First-principles data

MgIn3Sn2, film with its surfaces parallel to the (010) planes, about 14 Å thick (on the ordered crystal's own axes) by TM (remark: doubtful) → electronic DOS in a window of about ±0.2 eV centered on the Fermi energy 0.501 states/eV per atom
tetragonal Ti5WRu4 [P4/mmm] by optB88-vdW → electronic DOS in a window of about ±0.2 eV centered on the Fermi energy 0.517 states/eV per atom
trigonal Ag5Cu [P-3m1], (10-10)-oriented surface, 12.3 Å film by r2SCAN meta-GGA → electronic DOS in a window of about ±0.2 eV centered on the Fermi energy 0.275 states/eV per atom
trigonal Y3PtZn2 [P-3m1], (11-20)-oriented surface, 9.8 Å film by r2SCAN+SOC → electronic DOS in a window of about ±0.2 eV centered on the Fermi energy 0.609 states/eV per atom
tetragonal Ta3TiVC5 [I4mm] by OFR2 → electronic DOS in a window of about ±0.2 eV centered on the Fermi energy 0.404 states/eV per atom
orthorhombic Ag5Sn [Cmmm] by EV93 → electronic DOS in a window of about ±0.2 eV centered on the Fermi energy 0.291 states/eV per atom
FeCo2Ni [P4mm], (110) surface, 7.0 Å film by r2SCAN meta-GGA → electronic DOS in a window of about ±0.2 eV centered on the Fermi energy 0.815 states/eV per atom, spin polarization around the Fermi energy -65.14 %, largest local spin magnetic moment μ_spin 3.100 μ_B
Nb5Pd4As4, film with its surfaces parallel to the (110) planes, about 7 Å thick, with Au for the outermost Pd by HSE06 hybrid DFT → electronic DOS in a window of about ±0.2 eV centered on the Fermi energy 0.490 states/eV per atom
tetragonal Rh8Ni [I4/mmm], (001)-oriented surface, 5.6 Å film by r2SCAN+SOC → electronic DOS in a window of about ±0.2 eV centered on the Fermi energy 1.603 states/eV per atom
CaCu2Al2 [P4/nmm] by HSE06 hybrid DFT (remark: doubtful) → electronic DOS in a window of about ±0.2 eV centered on the Fermi energy 0.381 states/eV per atom
BaPdZn2 [Cmcm], (001) surface, 11.3 Å film by r2SCAN-L → electronic DOS in a window of about ±0.2 eV centered on the Fermi energy 0.482 states/eV per atom
monoclinic Pd2In [C2/m], (110)-oriented surface, 3.7 Å film by HSE06 hybrid DFT (remark: doubtful) → electronic DOS in a window of about ±0.2 eV centered on the Fermi energy 0.223 states/eV per atom